Sr2LaSi4 (space group Immm) was studied in DFT (r2SCAN), where its bare plasma frequency ωpl equals 3.16 eV, its √⟨v_F²⟩ equals 4.44 ×10⁵ m/s, its ρ0 × λ equals 23.4 ×10⁻¹⁶ Ω m², its lowest Drude plasma frequency equals 2.32 eV, its ħω_p (max) equals 4.11 eV and its figure of merit ρλ along the optimal transport axis equals 15.1 ×10⁻¹⁶ Ω m².

Within DFT (r2SCAN), GdPdSi (space group Pmmn, #59) is found to have a mean Bader effective charge QB of Gd of 1.58 e, a mean Bader effective charge QB of Pd of -1.07 e and a mean Bader effective charge QB of Si of -0.51 e.

KCoMnCl6 (space group P1) was studied in hybrid DFT (HSE06), where its calculated Eg (direct) equals 1.78 eV.

Within r2SCAN+U, O₃₂V₂₅ (space group P1, #1) is found to have a hull distance of 11 meV per atom and a mass density of 4.98 g/cc.